Calculated properties

barium calcium gallium phosphide (BaCaGa₄P₄) (space group P3̄m1) was studied in MACE-MPA-0 (machine-learned potential), where its formation energy from the elements equals -0.66 eV atom⁻¹.
Within PBEsol, a two-dimensional crystal of tantalum chloride (Ta₃Cl₈) is found to have a formation energy from the elements of -1.28 eV atom⁻¹.
HfTiN2Br2 (space group P21/m) was studied in PBE+D3(BJ), where its formation energy from the elements equals -1.63 eV atom⁻¹.
Mo₂Te₃S (space group Cm) was studied in rev-vdW-DF2, where its formation energy from the elements equals -0.42 eV atom⁻¹.
gallium aluminum oxide (GaAlO₃) (space group Cm) was studied in PBEsol+D3(BJ) (remark: doubtful: it includes the strain energy of another functional's geometry), where its formation energy from the elements equals -2.48 eV atom⁻¹.
Ga₂AlBAs₄ (space group P3m1) was studied in PBEsol, where its formation energy from the elements equals -0.11 eV atom⁻¹.
Within PBE, barium lead titanium oxide (BaPbTi₂O₆) (space group Pmm2) is found to have a formation energy from the elements of -2.68 eV atom⁻¹.
Within MACE-MPA-0 (machine-learned potential), Pb₂ZrTiO₆ (lead zirconate titanate 50/50) (space group R3m) is found to have a formation energy from the elements of -2.52 eV atom⁻¹.